Simulation summary

Cl at the Σ7 (0001) twist grain boundary in hcp Ru, most favorable segregation site, 1 solute per 1.33 nm²
functional: DFT-r2SCAN
shortest Cl-Ru distance from the solute: 2.39 Å
Bader charge of the Cl solute: -0.53 e
Voronoi volume of the Cl solute: 14.6 Å³